Computed values

Ti3V3Pt2 (R32, No. 155) by vdW-DF-cx -> density of states within about 0.4 eV of the Fermi energy 0.879 states/eV per atom, energy relative to the composition-weighted average of Ti3Pt and V3Pt in their Pm-3n forms -23.93 meV/atom
HfSeTe (P1, No. 1), neutral Se vacancy (site 1 of 5), calculated in a cell of 30 atoms by r2SCAN+D3(BJ) -> density of states within about 0.4 eV of the Fermi energy 0.347 states/eV per atom
HfTiSe2Te2 (P-3m1, No. 164), neutral Te vacancy, calculated in a cell of 54 atoms by MS1 -> density of states within about 0.4 eV of the Fermi energy 0.478 states/eV per atom
Mg2YPt9 (P4/mmm, No. 123) by PBEsol -> density of states within about 0.4 eV of the Fermi energy 0.753 states/eV per atom
Pt3CuAl2 (P4/mmm), Ag substituting for Cu, 1 in 4 by r2SCAN -> density of states within about 0.4 eV of the Fermi energy 0.295 states/eV per atom
Y6PtIn2 (P-62m, No. 189), neutral O interstitial defect, calculated in a cell of 27 atoms by vdW-DF2 -> density of states within about 0.4 eV of the Fermi energy 1.236 states/eV per atom
CuFeSb (R3m, No. 160), Zn substitutional on Cu (8-fold site), substitution level 1/8 by LDA -> density of states within about 0.4 eV of the Fermi energy 0.681 states/eV per atom, spin polarisation near the Fermi level -15.83 %, M_tot per cell 16.06 Bohr magnetons, largest atomic spin magnetic moment 2.426 Bohr magnetons
Sc4AgCu2Zn (R-3m, No. 166) by HSE06 -> density of states within about 0.4 eV of the Fermi energy 0.585 states/eV per atom
MAX-phase Ti2GaN, Ru substitutional on Ga, substitution level 1/8 by r2SCAN+rVV10 -> density of states within about 0.4 eV of the Fermi energy 0.416 states/eV per atom
Sr2Pd6BSi (R-3m, No. 166), La substitutional on Sr, substitution level 1/8 by r2SCAN -> density of states within about 0.4 eV of the Fermi energy 0.396 states/eV per atom
Hf3Zr2Ge3 (P63/mcm, No. 193), Ti substitutional on Zr, substitution level 1/8 by r2SCAN+SOC -> density of states within about 0.4 eV of the Fermi energy 0.489 states/eV per atom
LaScRu2O6 (R3) by r2SCAN -> density of states within about 0.4 eV of the Fermi energy 0.383 states/eV per atom, spin polarisation near the Fermi level -82.13 %, largest atomic spin magnetic moment 0.821 Bohr magnetons
CoCrFeO4 (Imma, No. 74) by r2SCAN+rVV10 (remark: not the ground state) -> density of states within about 0.4 eV of the Fermi energy 0.234 states/eV per atom, spin polarisation near the Fermi level -27.09 %, largest atomic spin magnetic moment 3.864 Bohr magnetons
Sr2Ir3AgSn4 (P-4m2, No. 115), Cd substitutional on Ag, substitution level 1/4 by HSE06 -> density of states within about 0.4 eV of the Fermi energy 0.504 states/eV per atom
Ti2IrSi2 (C2/m, No. 12) by HSE06 -> density of states within about 0.4 eV of the Fermi energy 0.450 states/eV per atom
La2Ni3GaGe4 (P-4m2, No. 115), neutral Ga antisite on the La site, calculated in a cell of 30 atoms by r2SCAN+rVV10 -> density of states within about 0.4 eV of the Fermi energy 0.419 states/eV per atom
Sr2AuZn5 (P21/m, No. 11) by PBEsol -> density of states within about 0.4 eV of the Fermi energy 0.513 states/eV per atom
V2CS (R-3m, No. 166), P substitutional on S, substitution level 1/7 by HISS -> density of states within about 0.4 eV of the Fermi energy 0.387 states/eV per atom
Au4CuSn3 (P-6m2, No. 187), neutral Cu antisite on the Sn site (site 2 of 2), calculated in a cell of 32 atoms by TASK -> density of states within about 0.4 eV of the Fermi energy 0.363 states/eV per atom
TaTiFe (Imma, No. 74) by PBEsol -> density of states within about 0.4 eV of the Fermi energy 0.967 states/eV per atom, spin polarisation near the Fermi level 1.12 %, Voigt–Reuss–Hill shear modulus 80.88 GPa, Hill-averaged Young's modulus 213.9 GPa, largest atomic spin magnetic moment 0.605 Bohr magnetons, VRH Poisson's ratio 0.322
Ti5Ge2Sb (I4/mcm, No. 140) by HISS -> density of states within about 0.4 eV of the Fermi energy 0.646 states/eV per atom
AgCuIn2Bi2 (F222, No. 22), neutral Ag vacancy, calculated in a cell of 36 atoms by r2SCAN -> density of states within about 0.4 eV of the Fermi energy 0.393 states/eV per atom
YTiCu6 (Pmm2, No. 25) by r2SCAN -> density of states within about 0.4 eV of the Fermi energy 0.552 states/eV per atom
BiSb3Te6 (C2), Br substituting for Te (site 3 of 6), 1 in 18 by TM (remark: doubtful: the cells may differ in a second way, such as a distortion that only some of them made, so their differences needn't come from the stated change) -> density of states within about 0.4 eV of the Fermi energy 0.531 states/eV per atom
Hf4TaC5 (R-3m) by optB88-vdW -> density of states within about 0.4 eV of the Fermi energy 0.201 states/eV per atom
BaPt4In6 (P-6m2, No. 187) by optB88-vdW -> density of states within about 0.4 eV of the Fermi energy 0.360 states/eV per atom
Ta3Fe (Pm-3n, No. 223) by HSE06 -> density of states within about 0.4 eV of the Fermi energy 0.495 states/eV per atom
IrZnGa4 (I4/mcm) by LDA -> density of states within about 0.4 eV of the Fermi energy 0.423 states/eV per atom
HfPTe (C2/m, No. 12), neutral P self-interstitial, calculated in a cell of 30 atoms by PBEsol -> density of states within about 0.4 eV of the Fermi energy 0.285 states/eV per atom
Sc5InAl2 (I4/mcm, No. 140) by HSE06 -> density of states within about 0.4 eV of the Fermi energy 0.636 states/eV per atom
Sc4PdAu2Ga (R-3m, No. 166) by HSE06 -> density of states within about 0.4 eV of the Fermi energy 0.483 states/eV per atom
LiBa3Nb2O9 (P-3m1) by PBEsol -> density of states within about 0.4 eV of the Fermi energy 0.669 states/eV per atom